Calculated properties

Formula & System & Theory & Remark & Core-level O 1s binding-energy shift (relative to its element's mean in the defect-free film) [eV] \\
\hline
a-InGaZnO$_{4}$ obtained at a quenching rate of 3 K ps⁻¹ & O atom (neighbours Ga at 1.90 Å (which has 3 O), Zn at 1.97 Å (4 O), In at 2.14 Å (5 O); 1.94 Å from the defect) at an O vacancy holding one H (charge -1; as H on metal; the missing O was bonded to 3 Ga; nearest metals Ga at 1.9 Å, Ga at 2.4 Å, Ga at 2.5 Å, Ga at 2.7 Å and Zn at 3.4 Å) & r2SCAN ΔSCF & not checked against measurements; a learned potential made the glass; it may ionize in a larger cell; metals trap two of the electrons, and in HSE06 such forms are almost never as stable as charge +1; without the cell's charged background, about 0.2 eV higher per unit of positive charge & -0.82 \\